Within rev-vdW-DF2, star-C4 adsorbed on Ru(10-15) (star-C4: three bare carbon atoms around a fourth) is found to have a closest C(ads)–Ru(surf) contact of 1.94 Å and a maximum C–C bond distance in the adsorbate of 1.50 Å.